First-principles data

ilmenite-type lithium tantalate in No. 148, neutral vacant Li site (Va_Li), relative to the pure elements, supercell of 40 atoms by DFT-PBEsol → E_f 5.6 eV
W4SeTe7 in Pm, neutral H interstitial, 24-atom cell, from the pure elements by optB88-vdW (remark: doubtful: it includes the strain energy of another functional's geometry) → E_f 0.6 eV
Zr2S3Se in P3m1, neutral S vacancy (site 3 of 3), 54-atom cell, from the pure elements by PET-MAD-S 1.6+D3(BJ) (machine-learned potential) → E_f 3.0 eV
C₂MoSi in No. 186, neutral C self-interstitial (Cᵢ), relative to the pure elements, supercell of 32 atoms by DFT-PBEsol (remark: doubtful: it includes the strain energy of another functional's geometry) → E_f 1.8 eV
AlAsInP in No. 25, neutral interstitial Li (Liᵢ), relative to the pure elements, supercell of 32 atoms by DFT-PBEsol → E_f 0.2 eV
HfO₈Si₃ in No. 12, neutral vacant Si site (Va_Si) (site 2 of 2), relative to the pure elements, supercell of 24 atoms by DFT-PBEsol → E_f 14.0 eV
C₆Y in No. 194, neutral vacant C site (Va_C), in the carbon-rich limit, using a cell of 42 atoms by vdW-DF (remark: doubtful: it includes the strain energy of another functional's geometry) → E_f 1.4 eV
LaTh₃Zn₂ in No. 42, neutral vacant La site (Va_La), relative to the pure elements, supercell of 24 atoms by AM05 (remark: doubtful: it includes the strain energy of another functional's geometry) → E_f 2.8 eV